We ran RPBE//rev-vdW-DF2 on the reaction Ru(acac)2(CO)2* + H* → Ru(acac)(CO)2* + Hacac* on Ru(10-15) precovered with 8.9 H per nm² (1.69 nm² cell, Hacac: acetylacetone (enol), acac: acetylacetonate) (remark: the clean surface was searched harder than the layer; DFT didn't follow the whole path; it binds differently on the clean surface; the clean surface's cell may differ in width; the clean surface's value is doubtful) and found that its coverage-induced shift of the transition-state energy from its clean-surface value, both relative to the gas phase is 1.62 eV. When the reaction Ir(acac)3* → Ir(CH3C(O)CC(CH3)O)(acac)2* + H* on Ir(211) precovered with 5.5 H per nm² (1.82 nm² cell, acac: acetylacetonate) is calculated with RPBE//rev-vdW-DF2, the coverage-induced shift of the transition-state energy from its clean-surface value, both relative to the gas phase is 0.73 eV. When the (CH3)3CN dissociation step Mo((CH3)3CN)2(N(CH3)2)2* → Mo((CH3)3CN)(N(CH3)2)2* + (CH3)3CN* on Mo(110), CH3 precoverage 5.7 nm⁻² (1.75 nm² cell) is calculated with optB88-vdW//rev-vdW-DF2 (remark: the same calculation in rev-vdW-DF2 missed its lab check on clean surfaces' barriers; getting through the layer probably has a higher barrier; it binds differently on the clean surface), the coverage-induced shift of the transition-state energy from its clean-surface value, both relative to the gas phase is 3.90 eV. When the bond-breaking step NH3* → NH2* + hydrogen adatom on rhodium (211) with a preadsorbed NH density of 9.4 nm⁻² (1.07 nm² cell) is calculated with r2SCAN+rVV10//rev-vdW-DF2 (remark: the same calculation in rev-vdW-DF2 missed its lab check on clean surfaces' barriers; the slab's lower magnetic state isn't used; it binds differently on the clean surface), the coverage-induced shift of the transition-state energy from its clean-surface value, both relative to the gas phase is 1.10 eV. We ran RPBE//rev-vdW-DF2 on SiH2Cl2(ads) → SiHCl2(ads) + H(ads) on Si-terminated IrSi(011), axes b < a < c, at an F precoverage of 5.1 nm⁻² (1.57 nm² cell) (remark: the clean surface's value is doubtful) and found that its coverage-induced shift of the transition-state energy from its clean-surface value, both relative to the gas phase is 0.10 eV.